DFT results

We ran GGA-PBEsol on Y<sub>2</sub>S<sub>2</sub>Se (Immm) and found that its mean electron mass is 0.42 m_e.

We ran r²SCAN on RbAgZrF<sub>6</sub> (P312) and found that its mean electron mass is 0.73 m_e.

We ran r²SCAN on CdBe4S4Se (R3m) and found that its mean electron mass is 0.59 m_e.

We ran vdW-DF2 on ordered IrAsTe<sub>0.75</sub>Se<sub>0.25</sub> (R3) and found that its mean electron mass is 0.34 m_e.

When Sr2AuO2F (R-3m) is calculated with r²SCAN, the mean electron mass is 0.73 m_e.

When ordered InSbTe<sub>0.5</sub>S<sub>1.5</sub>Se (Pm) is calculated with rSCAN, the mean electron mass is 0.23 m_e.

When TiRhAs (F-43m) is calculated with GGA-PBEsol, the mean electron mass is 0.59 m_e.

When Cs2Li2SSe (P4mm) is calculated with BLYP, the mean electron mass is 0.29 m_e.

When Sr2CaSnTe4 (P2/m) is calculated with WC (remark: doubtful), the mean electron mass is 0.38 m_e.

When ordered Rb<sub>0.5</sub>Na<sub>0.5</sub>NbO<sub>3</sub> (Pm) is calculated with GGA-PBEsol (remark: doubtful: it relaxed to a cell whose proportions differ from the given one's by over 8%), the mean electron mass is 0.41 m_e.

We ran mTASK on Sr2Ta2O7 (C2/m) and found that its mean electron mass is 2.08 m_e.

We ran MS0 on In3GaTe2S2 (Cm) and found that its mean electron mass is 0.21 m_e.

When Hf<sub>2</sub>Sn<sub>3</sub>S<sub>10</sub> (P-3m1) is calculated with DFT-LDA, the mean electron mass is 0.50 m_e.

When BiScSb<sub>2</sub>S<sub>6</sub> (R3m) is calculated with HSE06+D3(BJ), the mean electron mass is 0.27 m_e.

We ran GGA-PBEsol on BaAgI3 (C2/m) and found that its mean electron mass is 0.28 m_e.

When SrZn2F6 (P-31m) is calculated with GGA-PBEsol, the mean electron mass is 0.53 m_e.

When Sr<sub>2</sub>ScNbO<sub>6</sub> (Fm-3m) is calculated with GGA-PBEsol, the mean electron mass is 0.57 m_e.

We ran GGA-PBEsol on PbHg<sub>2</sub>ZnTeS<sub>3</sub> (Pmm2) and found that its mean electron mass is 0.26 m_e.

We ran SOGGA11 on ordered TlOCl<sub>0.5</sub>I<sub>0.25</sub>Br<sub>0.25</sub> (Fmm2) and found that its mean electron mass is 0.32 m_e.

When Cu<sub>2</sub>TiF<sub>6</sub> (P-31m) is calculated with GGA-PBEsol (remark: doubtful), the mean electron mass is 3.23 m_e.

When Sc<sub>5</sub>InYN<sub>7</sub> (R3m) is calculated with HSE, the mean electron mass is 0.37 m_e.

We ran r²SCAN on Ag<sub>2</sub>CdI<sub>4</sub> (silver tetraiodocadmate) (P-42m) and found that its mean electron mass is 0.27 m_e.

When ordered Ba<sub>2</sub>AuAs<sub>0.5</sub>P<sub>0.5</sub> (P2/m) is calculated with HISS (remark: doubtful), the mean electron mass is 0.33 m_e.

When K2CaHfS4 (P2/m) is calculated with r²SCAN, the mean electron mass is 0.59 m_e.